Simulation summary

formula  case  theory  reaction enthalpy at 298 K [eV]
reaction Ni(Me-amd)2(g) + H2(g) → Ni(s) + 4 HCN(g) + 4 CH4(g)  Me-amd: N,N'-dimethylacetamidinate  CCSD(T) with measured sublimation enthalpies  1.06